Computed values

Ti6MoAl (No. 166) | r²SCAN | states at the Fermi level: 0.92 per eV per atom
Zr4NSe5 (C2/m) | r²SCAN | states at the Fermi level: 0.31 per eV per atom
CsNiNp2S4 (No. 63) | r²SCAN | states at the Fermi level: 0.35 per eV per atom
CaInSn (No. 194) | r²SCAN | states at the Fermi level: 0.11 per eV per atom
Sr10RhRu4O20 (No. 87) | r²SCAN | states at the Fermi level: 0.067 per eV per atom
InGa2Te4 (No. 111) | r²SCAN+rVV10 | states at the Fermi level: 0.37 per eV per atom
Mn3FeP2 (No. 26) | r²SCAN | states at the Fermi level: 0.40 per eV per atom
TiTaFeRu (No. 99) | r²SCAN | states at the Fermi level: 0.55 per eV per atom